* buckled-dimer Si0.5Ge0.5(100)p(2×2) surface without adsorbates, surface Si atom (bonded to 3 Ge, and to Br of the adsorbate; 0.5 Å below the adsorbate-free surface's top heavy atom) beside reacted HBr (split into Br (on Si) and H (on Ge)), adsorption density 0.82 nm⁻²: PBEsol ΔSCF on r2SCAN+rVV10 geometries (remark: its lab check passed, but had no case like this; one random arrangement of the alloy; other products may be lower) Si 2p3/2 core-level binding energy (CLBE, from the surface's pre-adsorption vacuum level, aligned to one measured peak) 104.94 eV, ΔE_B(Si 2p3/2) relative to the substrate line 0.65 eV
* (Ca, Zr)-codoped w-GaN with Ca on 8.33% and Zr on 8.33% of cation sites, biaxially strained (0%) (0001) film, single Ga40Ca4Zr4N48 SQS, coherent polarization reversal through the layered hexagonal phase: r2SCAN+rVV10 (remark: not checked against measurements) activation barrier for ferroelectric switching 435.0 meV per formula unit, total energy change on polarization reversal with the dopant configuration frozen 13.3 meV per formula unit, ½ΔP on switching, c-axis component 123.1 μC cm⁻²
* c-ZrO2 (110) slab in vacuum (Fm-3m, 8 cation layers), 3 H2O adsorbed on each surface per 36 Å² cell: r2SCAN+rVV10 (remark: not checked against measurements; the film left that phase as it relaxed, and what it became depends on the search; some molecules are loosely bound and turn easily; sensitive to the arrangement of H) effective coordination number (ECN) in cation layer 1, counting from the face with higher E_vac 6.1, effective coordination number (ECN) in cation layer 2, counting from the face with higher E_vac 6.5, effective coordination number (ECN) in cation layer 3, counting from the face with higher E_vac 6.7, effective coordination number (ECN) in cation layer 4, counting from the face with higher E_vac 6.7, effective coordination number (ECN) in cation layer 5, counting from the face with higher E_vac 6.7, effective coordination number (ECN) in cation layer 6, counting from the face with higher E_vac 6.7
* adsorbate-free Al(111), band of the skeletal bend at C bonded to Mo and O (mixed with the skeletal bend at Mo bonded to three Al and five C; the 4th highest in wavenumber of 4 such; one mode per cell) at the reacting site after the step Mo(CO)6 → Mo(CO)5* + CO*, simulation cell of 1.1 nm²: DFT (PBEsol) (remark: such values missed their lab check in r2SCAN+rVV10; the product may have lower forms) harmonic vibrational wavenumber ν̃ 337 cm-1
* Ir(111) surface with a (2×2) overlayer of O in fcc hollows at 0.25 ML coverage, band of the antisymmetric C-H stretch of CH2 bonded to C and Ir (one mode per cell) at the reacting site after the step Ru(EtCp)2 → C14H17Ru* + H* (Ru(EtCp)2 dissociates at a C-H bond of an ethyl's CH3), simulation cell of 1.0 nm²: r2SCAN+rVV10 (remark: the product may have lower forms) ⟨d⟩ of the stretching bonds 1.095 Å, Cartesian harmonic force constant k coupling the two atoms along their bond 29.4 eV/Å²
* bare tetragonal SrTiO3(001), TiO2-ended, ordered monolayer of the phosphonic acid C6H7O3P (R-PO(OH)2 → RPO3H* + H*, R = phenyl, H* on a surface anion), 3.3 molecules per nm², 1 per cell: rev-vdW-DF2 number of adsorbate–surface bonds averaged over the molecules 2 per molecule, average length of the bonds between the molecule's oxygen and surface titanium 2.00 Å
* the aqueous oxidation of the Si-B bond of SiH2(OH)-BH3⁻ (a cluster model of boron-doped silicon) by ClO⁻, 3 further explicit waters, etchant at 1 mol/L, one-step oxidation: DLPNO-CCSD(T)/CBS//B3LYP-D4 plus ωB97M-V/SMD solvation (remark: this method missed its lab check; continuum solvation is poor at so high a charge) G_rel of the reactant complex (RC) at 25 °C, with the infinitely separated reactants set to zero 32.4 kJ mol⁻¹, Gibbs energy of the transition state relative to the separated reactants (Si-O forms, B-O forms, Si-B breaks and O-Cl breaks, 25 °C) 80.9 kJ/mol, Gibbs energy ΔG of the post-reactive complex relative to the reactants at infinite separation (25 °C) -446.6 kJ mol⁻¹
* polar orthorhombic HfO2 (Pca21), Ti_Hf-Si_Hf complex, charge +1, spin 1/2, about C1 symmetry, nucleus: Hf with 7 O at 2.00 to 2.58 Å, 2.58 Å from the atom with the most spin: PBEsol on HSE06 geometries (remark: a lower, rearranged state exists; the electron may be partly the host's own; the isotropic part lacks core polarization) ¹⁷⁷Hf isotropic hyperfine parameter a_iso -5.99 MHz, axial part (A∥ − A_iso)/2 of the ¹⁷⁷Hf hyperfine tensor 0.34 MHz